PbVO3 (P21/m); HSE06; magnetic moment: 0.20 μB per atom
tetragonal TiCu2Al (P4/mmm, No. 123); LDA; magnetic moment: 0.00 μB per atom
tetragonal Hf3MnPd12 (P4/mmm, No. 123), +4.5% shear strain between [001] and [110]; PBEsol; magnetic moment: 0.27 μB per atom
trigonal Mn3STe2 (P3m1, No. 156); MS1; magnetic moment: 2.49 μB per atom
monoclinic Fe3Co2Ni7 (C2, No. 5), -1% biaxial strain in the (001) plane; HSE06; magnetic moment: 1.54 μB per atom
trigonal Co3CuAl2 (P3m1, No. 156), at 4.5 GPa; GAM; magnetic moment: 0.79 μB per atom
tetragonal AgFeS2 (I-4, No. 82); HSE06; magnetic moment: 0.00 μB per atom
Heusler MnPd2In, +1% biaxial strain in the (001) plane; LDA; magnetic moment: 1.02 μB per atom
orthorhombic Mo3Pt3Co2 (Pmm2, No. 25), +3% shear strain between [001] and [100]; BLYP; magnetic moment: 0.35 μB per atom
FePdS2 (P-6m2), -1% uniaxial strain along [0001]; HSE06; magnetic moment: 0.70 μB per atom
monoclinic Na6CrFeSi2C2O14 (Pm, No. 6), +1.5% shear strain between [010] and [100]; r2SCAN+rVV10 (remark: not the ground state); magnetic moment: 0.31 μB per atom
PuIn3 (P4/mmm), +2.4% biaxial strain in the (001) plane; PBEsol (remark: not the ground state); magnetic moment: 0.00 μB per atom